Simulation summary

Crystal; Symmetry; Functional; Hole effective mass (harmonic mean over directions) [mₑ]
rhombohedral Mg₃Cd₄S₂Se₅; R3m; r²SCAN; 0.625
monoclinic ZnTlI₃; C2/m; vdW-DF; 0.984